DFT results

formula, space group, case, theory, remark, result
AlMg, R-3m, -, PBEsol, -, electronic DOS in a window of about ±0.2 eV centered on the Fermi energy 0.415 states/eV per atom; mean carrier speed at the Fermi energy 11.84 10⁵ m/s
NiPt3Fe2, P2/m, +4.5% shear strain between [001] and [010], revTPSS, -, electronic DOS in a window of about ±0.2 eV centered on the Fermi energy 0.888 states/eV per atom; spin polarisation in the vicinity of the Fermi level -55.90 %; highest spin moment of any atom 3.074 μB
Ta3W2C5, R-3m, -1.5% biaxial strain in the (0001) plane, PBEsol, doubtful, electronic DOS in a window of about ±0.2 eV centered on the Fermi energy 0.335 states/eV per atom
In2Sb2PAs3, Pmm2, +2.25% shear strain between [010] and [001], r²SCAN, doubtful, electronic DOS in a window of about ±0.2 eV centered on the Fermi energy 0.228 states/eV per atom
PtNiGeSi, Pmn21, -, PBE, -, electronic DOS in a window of about ±0.2 eV centered on the Fermi energy 0.307 states/eV per atom
PdPt2IrSi4, Pm, +1.5% uniaxial strain along [001], LDA, -, electronic DOS in a window of about ±0.2 eV centered on the Fermi energy 0.255 states/eV per atom
ZnCuS2, P4/nmm, at 2 GPa, rev-vdW-DF2, -, electronic DOS in a window of about ±0.2 eV centered on the Fermi energy 0.393 states/eV per atom
W2O3S3, Cmm2, at 2 GPa, PBE, -, electronic DOS in a window of about ±0.2 eV centered on the Fermi energy 0.131 states/eV per atom